Simulation summary

formula & space group & system & method & calculated VBM–CBM gap [eV] \\
\hline
(0 1 0) monoclinic In$_{4}$Sn$_{5}$ surface & C2/m, monoclinic & 4.8 Å thick film & HSE06 & 0.0 \\
(1 0 1) tetragonal Y$_{5}$Ru$_{4}$Ni surface & P4/mmm, tetragonal & 9.9 Å thick film & MVS & 0.0 \\
monoclinic Ga$_{2}$Ge$_{2}$O$_{7}$ & C2/c, monoclinic & - & HSE06 & 4.7 \\
orthorhombic MoCoGe & Pnma, orthorhombic & - & r²SCAN+rVV10 & 0.0 \\